{"compound": "reaction 12 Al(CH3)2Cl(g) + ScI3(g) → Al3Sc(s) + 6 Al(CH3)Cl2(g) + 3 AlI(g) + 18 CH3(g)", "method": "r²SCAN+rVV10//rev-vdW-DF2", "remark": "this method missed its lab check, putting depositions too far uphill", "electronic reaction energy [eV]": 35.14, "reaction free energy with each gas at 1 bar (200 °C) [eV]": 24.95, "reaction free energy with each gas at 1 bar (300 °C) [eV]": 23.17, "reaction free energy with each gas at 1 bar (400 °C) [eV]": 21.40}
{"compound": "hydroxylated m-HfO2(-111) with terminal and bridging OH coverages of 2.3 and 2.3 nm⁻²", "system": "surface Hf atom (bonded to 6 O, and to O of the adsorbate; 1.6 Å below the adsorbate-free surface's top heavy atom) beside the adsorbed product of the step O-H* + O-Hf(OH)3* → (O)2Hf(OH)2* + H2O (earlier: HfCl4 binds at O-H and loses Cl as HCl, then H2O replaces the grafted group's Cl with OH, releasing HCl (three times)), coverage 0.76 per nm²", "method": "r²SCAN on r²SCAN+rVV10 geometries", "remark": "the product may have lower forms", "Bader charge of Hf (ground state) [e]": 2.65, "Bader charge of Hf (with the core hole, counting its charge) [e]": 2.79}
{"compound": "SeZn", "system": "phosphorus atom occupying a zinc lattice site (P_{Zn})", "method": "r²SCAN", "distance from the P atom to its nearest neighbour, Se (charge +3) [Å]": 2.27, "displacement of the P atom from the lattice site (charge +3) [Å]": 0.01, "distance from the P atom to its nearest neighbour, Zn (charge -1) [Å]": 2.34, "displacement of the P atom from the lattice site (charge -1) [Å]": 0.89}
{"compound": "a single Co adatom on Ta(110) with In in a quarter of its top layer", "method": "RPBE", "remark": "not checked against measurements; functionals disagree on its spin; the added element's arrangement is assumed", "hopping diffusion barrier in the easiest direction [eV]": 1.271, "barrier for exchange with a surface atom [eV]": 0.752}
{"compound": "Si32P4O74 model of phosphosilicate glass with one phosphorus atom per eight silicon atoms", "system": "reaction Si-O + H2 → Si-H + H-O of one molecule with one Si-O bond, at one 1.63 Å bond picked as typical, with the attacked Si bonded to 4 O, and the leaving O to 2 Si at an angle of 130° to the bond, with the molecule beside it, before it reacts", "method": "r²SCAN+rVV10", "remark": "the glass is a bond-switching model", "distance from the attacked Si to the leaving O [Å]": 1.63, "distance from the attacked Si to the molecule's attacking H [Å]": 4.01, "distance from the molecule's attacking H to the transferred H [Å]": 0.75, "distance from the leaving O to the transferred H [Å]": 3.27}
{"compound": "rutile O2Sn", "system": "nitrogen atom occupying an oxygen lattice site (N_{O}), charge -1, no free-carrier scattering, 1e20 defects/cm³, averaged over directions", "method": "HSE06 (partly with r²SCAN force constants) + T-matrix and Boltzmann transport", "remark": "the same calculation in r2SCAN missed its lab check on dopants that give free carriers; the defect's scattering is probably a little low", "lattice thermal conductivity at 200 K [W/(m K)]": 74.7, "lattice thermal conductivity at 400 K [W/(m K)]": 32.2, "lattice thermal conductivity at 600 K [W/(m K)]": 20.5}
{"compound": "cubic SiC (3C, F-43m) with 6.25% of the carbon atoms replaced by phosphorus (3.0×10²¹ cm⁻³)", "system": "periodic array of neutral dopants, at the undoped r2SCAN lattice, no spin-orbit coupling", "method": "r²SCAN", "remark": "the same calculation in HSE06 missed its lab check", "optical effective mass of the electrons [m_e]": 0.412, "unscreened plasma energy [eV]": 3.18}
{"compound": "H/Si(110)", "system": "band of the bend of GeH bonded to three Si (2 modes per cell) at the reacting site before the step H* + H* → H2(g) (at two bonded surface atoms (Si-H and Ge-H)), 1.3 nm² cell", "method": "GGA-PBEsol", "remark": "not checked against measurements", "infrared intensity (per cell, field normal to the surface) [km/mol]": 1.3}